At the r2SCAN+rVV10 level, C28H28CuN2O8 (P-1) shows a number of electrons in occupied 2p states per C atom of 2.7, a C 2p-band center vs. VBM (occupied states) of -5.42 eV, a number of electrons in occupied 2p states per O atom of 4.7 and an O 2p-band center vs. VBM (occupied states) of -4.44 eV. According to DFT-r2SCAN, Ir1 La1 Mg1 (P-62m) has a number of electrons in occupied 5d states per La atom of 2.4, a centroid of the occupied La 5d PDOS (E_F = 0) of -2.51 eV, a number of electrons in occupied 4f states per La atom of 0.2, a centroid of the occupied La 4f PDOS (E_F = 0) of -1.89 eV, a number of electrons in occupied 5d states per Ir atom of 8.3 and a centroid of the occupied Ir 5d PDOS (E_F = 0) of -2.27 eV.